First-principles data

Formula & Space group & Method & Remark & Result \\
\hline
AgPO$_3$ & C2/m & PBEsol+D3(BJ) & - & hole mass (harmonic mean over directions) 1.114 m_e \\
parascandolaite (KMgF$_3$) & - & mBJ & doubtful & hole mass (harmonic mean over directions) 3.711 m_e \\
HfAuIn & F-43m & r2SCAN & - & hole mass (harmonic mean over directions) 0.513 m_e \\
Ge$_4$SF$_6$ & R3 & PBEsol+D3(BJ) & - & hole mass (harmonic mean over directions) 1.273 m_e \\
Rb$_2$CN$_2$ & C2/m & r2SCAN & doubtful & hole mass (harmonic mean over directions) 2.655 m_e \\
Mg3CdHg2Se2Te4 & P1 & r2SCAN & doubtful & hole mass (harmonic mean over directions) 0.599 m_e \\
ScInS$_2$ & R-3m & r2SCAN & - & hole mass (harmonic mean over directions) 0.292 m_e \\
Sr3CaS3O & Amm2 & r2SCAN & - & hole mass (harmonic mean over directions) 0.822 m_e; highest zone-centre vibration of the computed cell 320.8 cm⁻¹; energy of mixing from Sr3CaO4 and Sr3CaS4 in the Cmmm structure 118.7 meV/atom \\
In2Ga3P3Te2Se & Pmm2 & SCAN & - & hole mass (harmonic mean over directions) 0.491 m_e \\
CsSnSb & R3m & mBEEF & - & hole mass (harmonic mean over directions) 0.306 m_e \\
Sr$_2$As$_2$O$_2$Te$_3$ & C2/m & PBEsol & - & hole mass (harmonic mean over directions) 0.229 m_e; shear modulus (Hill average) 23.95 GPa; Young's modulus (Hill average) 58.93 GPa; Poisson's ratio (Hill average) 0.230; longitudinal speed of sound in a polycrystal 3.490 km/s \\
Cs$_2$Rb$_2$KNa$_3$S$_4$ & Fmm2 & PBEsol & - & hole mass (harmonic mean over directions) 1.607 m_e; shear modulus (Hill average) 9.98 GPa; Young's modulus (Hill average) 25.89 GPa; highest zone-centre vibration of the computed cell 210.8 cm⁻¹; energy of mixing from CsRbNa2S2 and CsRbK2S2 in the P4mm structure 12.29 meV/atom; Poisson's ratio (Hill average) 0.298 \\
NaLuTe$_2$ & P-3m1 & r2SCAN & - & hole mass (harmonic mean over directions) 0.316 m_e \\
Ag$_2$AsOF$_5$ & Imm2 & PBEsol & doubtful & hole mass (harmonic mean over directions) 8.689 m_e \\
KRb3Zn2Se4 & Cm & r2SCAN & doubtful & hole mass (harmonic mean over directions) 1.698 m_e \\
RbN$_3$ & R-3m & mBJ & doubtful & hole mass (harmonic mean over directions) 3.876 m_e \\
CaPb4S5 & I4/m & r2SCAN & - & hole mass (harmonic mean over directions) 0.362 m_e \\
BaAuSeF & P4/nmm & PBEsol & - & hole mass (harmonic mean over directions) 0.421 m_e \\
HfSeH$_2$ & I4mm & PBEsol & doubtful: the gap is so narrow that the bands may be inverted & hole mass (harmonic mean over directions) 0.332 m_e \\
Pb3Cl3I2Br & R3 & rVV10 & - & hole mass (harmonic mean over directions) 0.903 m_e; shear modulus (Hill average) 7.34 GPa; Young's modulus (Hill average) 19.40 GPa; highest zone-centre vibration of the computed cell 153.4 cm⁻¹; energy of mixing from PbClI and PbClBr in the P3m1 structure 2.419 meV/atom; Poisson's ratio (Hill average) 0.321 \\
GaVO$_4$ & F-43m & HSE06 & doubtful & hole mass (harmonic mean over directions) 2.738 m_e \\
Mg2HfZrN4 & P2/m & AM05 & - & hole mass (harmonic mean over directions) 0.467 m_e \\
CaSnSeTe & Pmm2 & r2SCAN & - & hole mass (harmonic mean over directions) 0.093 m_e \\
Ge$_5$SSe$_3$Te & R3m & LDA & - & hole mass (harmonic mean over directions) 0.188 m_e \\
Li$_2$HgSiS$_2$Se$_2$ & C2 & PBEsol & - & hole mass (harmonic mean over directions) 1.288 m_e; shear modulus (Hill average) 16.37 GPa; Young's modulus (Hill average) 43.32 GPa; Poisson's ratio (Hill average) 0.323; longitudinal speed of sound in a polycrystal 3.762 km/s \\
Mg$_2$Cd$_2$ZnTe$_5$ & R3m & r2SCAN & - & hole mass (harmonic mean over directions) 0.321 m_e; shear modulus (Hill average) 15.02 GPa; Young's modulus (Hill average) 40.09 GPa; elastic constant C11 63.91 GPa; elastic constant C12 29.93 GPa \\
CaMg$_3$Se$_4$ & Pm-3m & r2SCAN & - & hole mass (harmonic mean over directions) 0.386 m_e; highest zone-centre vibration of the computed cell 271.8 cm⁻¹; energy of mixing from MgSe and CaSe in the Fm-3m structure 58.26 meV/atom \\
Zn5S3SeTe & R3m & r2SCAN & - & hole mass (harmonic mean over directions) 0.318 m_e \\
ordered In$_{0.6}$Al$_{0.4}$P & Imm2 & r2SCAN & - & hole mass (harmonic mean over directions) 0.282 m_e \\
CsRhSe$_2$ & R3m & TASK & - & hole mass (harmonic mean over directions) 1.110 m_e \\
Li2PbS3 & Imm2 & r2SCAN & doubtful: two programs disagree under PBEsol & hole mass (harmonic mean over directions) 0.858 m_e \\
Sr3S2Se & P-3m1 & r2SCAN & - & hole mass (harmonic mean over directions) 0.585 m_e \\